We ran DFT-r2SCAN on neutral V_Al in Ti2RuAl3 [#194] (36-atom simulation cell) and found that its mean outward NN displacement Δr around the defect is -0.045 angstrom and its maximum displacement of a host atom from its unrelaxed position is 0.276 angstrom. When Sb_Te (site 1 of 2) in CdZn3S2Te2 [#156] (1 in every 8 substituted) is calculated with DFT-HSE06, the calculated energy gap between occupied and unoccupied states is 0.000 eV. We ran HISS on the (010) surface of CdZn2O3 [Cc] (10.1 Å film) and found that its IP is 6.87 eV. When neutral V_In (site 1 of 2) in Cu2In2SiS6 [#9] (44-atom cell, μ_i = μ_i(pure element)) is calculated with DFT-PBEsol, the defect formation energy is 2.83 eV. When a neutral Ti vacancy (site 1 of 2) in Ti6CO2 [Pnnm] (36-atom cell) is calculated with DFT-r2SCAN, the mean outward NN displacement Δr around the defect is 0.063 angstrom and the maximum displacement of a host atom from its unrelaxed position is 0.130 angstrom. When a (001) slab of TaNiB [#63] (9.1-Å-thick slab) is calculated with r2SCAN+rVV10 (remark: doubtful: it includes the strain energy of another functional's geometry), the E_surf is 3.59 J/m². When the (10-10) surface of V [Im-3m] (11.1 Å film) is calculated with DFT-HSE06, the calculated energy gap is 0.00 eV. In the lab, bulk V (Im-3m) shows a band gap of 0 eV (a metal, no gap). We ran PET-MAD-S 1.6 (machine-learned potential) on SnGeC8 [#8] and found that its G_VRH is 202.2 GPa, its E_Hill is 483.8 GPa, its highest zone-center phonon frequency of the computed cell is 1090 cm⁻¹, its Voigt-Reuss-Hill Poisson ratio ν_VRH is 0.196, its longitudinal wave velocity of the polycrystalline aggregate is 9.758 km s⁻¹ and its polycrystalline shear wave velocity is 5.999 km s⁻¹. When a neutral Zr-on-Te antisite in a sheet of ZrTe (36-atom cell) is calculated with DFT-HSE06, the largest atomic spin magnetic moment is 0.223 μB. When neutral V_Zn (site 2 of 3) in Ir6Zn5Ge [#65] (36-atom simulation cell) is calculated with r2SCAN+SOC, the density of states within about 0.4 eV of the Fermi energy is 0.597 states/eV per atom. When a (110) slab of RuPtP [#216] (15.7-Å-thick slab) is calculated with DFT-HSE06, the calculated energy gap is 0.00 eV. When a (100) slab of NaAgF2 [#12] (8.2-Å-thick slab) is calculated with DFT-r2SCAN, the E_surf is 0.26 J/m².